r²SCAN+U run on FeV₂SbO₈ (space group Cmmm, #65) finished: maximum local magnetic moment = 3.99 Bohr magnetons, μ_0M_s = 0.00 T, energy change from FM to the most stable non-FM ordering = -34 meV per magnetic atom
DFT (r2SCAN) run on Cu3Fe4ThO12 (space group Im-3) finished: maximum local magnetic moment = 3.55 Bohr magnetons, μ_0M_s = 0.87 T, Fermi-level spin polarization magnitude = 85 %, energy change from FM to the most stable non-FM ordering = 18 meV per magnetic atom